First-principles data

| crystal | space group | system | method | E_f [eV] |
|---|---|---|---|---|
| Sc2TaRh9 | P4/mmm, tetragonal | neutral Vac_Sc, relative to the pure elements, supercell of 48 atoms | GGA-PBEsol | 4.82 |